HSE06 gives the Zn(Si)–Siᵢ pair in diamond cubic silicon (net spin 0 μB at charge +2 and 1 μB at charge +1) (remark: it has rearranged away from the named sites) a configuration coordinate displacement ΔQ for the +2/+1 transition of 0.29 amu^½ Å and a largest atomic displacement between the +2 and +1 charge states of 0.01 Å.

r2SCAN gives niobium mononitride in No. 225 (under a constant hydrostatic pressure of 8 GPa, in tension along [100], other stresses relaxed, stress and strain counted from the hydrostatic state) (remark: in r2SCAN the structure is unstable, or nearly so, even before it's strained) a lateral strain normal to both the tensile axis and [010] at 15% elongation of -2.4 % and a lateral strain normal to both the tensile axis and [010] at 17.5% elongation of -2.8 %.

r2SCAN on HSE06 geometries predicts that the Sn(Hf)–Oᵢ pair in monoclinic hafnia in No. 14 (charge -1, spin 1/2, about C1 symmetry, nucleus: Hf with 8 O at 2.06 to 2.32 Å, 2.1 Å from the atom with the most spin) (remark: this charge is never the stable one; the isotropic part lacks core polarization) has a ¹⁷⁷Hf Fermi contact hyperfine interaction of -25.2 MHz and an axial part (A∥ − A_iso)/2 of the ¹⁷⁷Hf hyperfine tensor of -0.59 MHz.

rev-vdW-DF2//r2SCAN+rVV10 gives the ligand transfer F* + HCl → Cl* + HF, which hands Cl to the added Ga atom (originally bonded to 6 F) on (011̄2) surface of GaF₃ with one extra GaF₃ unit (2.01 nm² cell) (remark: r2SCAN+rVV10 missed its lab check on barriers; a barrierless path may exist; a surface atom is also pulled from its site; the saddle may be that of another motion) an energy barrier from the adsorbed state of 0.30 eV, a saddle-point energy relative to the separated reactants of 0.08 eV and a reverse reaction barrier with the products still adsorbed of 1.46 eV.

r2SCAN-D4//ωB97X-D3(BJ) predicts that the gas-phase reaction ReF₆ + CH₃OH → Re(CH₃O)F₅ + HF (remark: the same calculation in ωB97M-V missed its lab check on activation energies; strong spin-orbit coupling is left out) has a doublet TS enthalpy relative to isolated reactants (T = 298 K) of 21.9 kJ mol⁻¹.

r2SCAN molecular dynamics predicts that the recoil ejection of F from the surface of initially bare Ge(100), with buckled dimers (p(2×2)), then modified (added F: 9.4 per nm²) (kick along the outward normal to the F atom, which has 1 F-Ge bond to the surface and is outermost, 1.28 nm² cell at 0 K) (remark: this method missed its lab check on differences between elements' cohesive energies) has an Eth for recoil ejection of 5.32 eV and a threshold recoil energy as a multiple of the removal energy without relaxation of 1.07.

rev-vdW-DF2 predicts that the dissociation of adsorbed CH₃ into adsorbed CH₂ and H on Mo(321) with 7.2 preadsorbed CH₃ per nm² (1.11 nm² cell) (remark: not checked against measurements; the search may have missed a lower arrangement of the layer) has a ΔE_rxn (species adsorbed separately) of -0.52 eV.

HSE06 on r2SCAN geometries predicts that V on Si's site at the threading edge (a-type) dislocation in SiC in P63mc (4H polytype, Burgers vector 1/3⟨11-20⟩, line along [0001], glide plane (1-100), lowest core structure found, one defect per 10.1 Å of line) (remark: the same calculation in r2SCAN missed its lab check in Si; may not be converged with the cell's size; a better reconstructed core would probably bind less) has a segregation energy from the bulk (charge state 0) to the dislocation core (charge state -1), Fermi level at mid-gap, sign chosen so that positive means attraction of 2.44 eV, a binding energy to the dislocation in charge state +1 (positive = attractive) of 2.31 eV, a binding energy to the dislocation in charge state 0 (positive = attractive) of 2.30 eV and a binding energy to the dislocation in charge state -1 (positive = attractive) of 2.82 eV.